According to r²SCAN, hexagonal Rh2IrPt (P-6m2, No. 187) has a formation energy of 0.00 eV/atom.
At the r²SCAN level, monoclinic K3TlO3 (P21/c, No. 14) shows a formation energy of -1.24 eV/atom.
At the r²SCAN+rVV10 level, Ba2CdTe2Cl2 (P-4m2) shows a formation energy of -2.00 eV/atom.
At the r²SCAN+U level, trigonal Zn4FeScO7 (P3m1, No. 156) shows a formation energy of -2.12 eV/atom.